Computed values

Calculations on tetragonal ZnAgY₄ (No. 123) with PBEsol yield a lowest optical phonon at the zone centre (negative if imaginary) of 62.36 cm⁻¹.

Calculations on orthorhombic ZnRhSr (No. 62) with PBEsol yield a lowest optical phonon at the zone centre (negative if imaginary) of 50.32 cm⁻¹.

With PET-OMAD-S (machine-learned potential), we obtain for monoclinic SnBa₂Te₃ (No. 15) a lowest optical phonon at the zone centre (negative if imaginary) of 29.38 cm⁻¹.

Calculations on Ta8Nb3 (C2/m) with PBEsol yield a lowest optical phonon at the zone centre (negative if imaginary) of 66.12 cm⁻¹.

Calculations on cubic MnTlCs₂Cl₆ (No. 225) with r2SCAN yield a lowest optical phonon at the zone centre (negative if imaginary) of 37.21 cm⁻¹.

With PBEsol, we obtain for monoclinic AlGa₂InO₆ (No. 15) a lowest optical phonon at the zone centre (negative if imaginary) of 77.79 cm⁻¹.

With SevenNet-l3i5 (machine-learned potential), we obtain for monoclinic BiInS₂ (No. 12) a lowest optical phonon at the zone centre (negative if imaginary) of 22.78 cm⁻¹.

With PET-OMat-S (machine-learned potential), we obtain for tetragonal La₅As₄Bi (No. 139) a lowest optical phonon at the zone centre (negative if imaginary) of 34.65 cm⁻¹.

Calculations on InAlPSb (Cc) with PBEsol yield a lowest optical phonon at the zone centre (negative if imaginary) of 56.30 cm⁻¹.

Calculations on orthorhombic AlIrMo (No. 74) with GAM yield a lowest optical phonon at the zone centre (negative if imaginary) of -69.35 cm⁻¹.

Calculations on monoclinic AgAu₂Pd₆ (No. 12) with SevenNet-l3i5 (machine-learned potential) yield a lowest optical phonon at the zone centre (negative if imaginary) of 62.66 cm⁻¹.

With MACE-MPA-0 (machine-learned potential), we obtain for hexagonal Sn₂MnY₆ (No. 189) a lowest optical phonon at the zone centre (negative if imaginary) of 49.94 cm⁻¹.

With PET-OMat-S (machine-learned potential), we obtain for rhombohedral NiBa₂Ge (No. 160) a lowest optical phonon at the zone centre (negative if imaginary) of 49.22 cm⁻¹.

With PBEsol, we obtain for trigonal AgIr₂Mg₆ (No. 164) a lowest optical phonon at the zone centre (negative if imaginary) of 55.20 cm⁻¹.

Calculations on tetragonal CuPtSrAs₂ (No. 129) with PET-MAD-S 1.6 (machine-learned potential) yield a lowest optical phonon at the zone centre (negative if imaginary) of -26.94 cm⁻¹.

Calculations on hexagonal GaInPd₂ (No. 194) with PET-OMAD-S (machine-learned potential) yield a lowest optical phonon at the zone centre (negative if imaginary) of 65.45 cm⁻¹.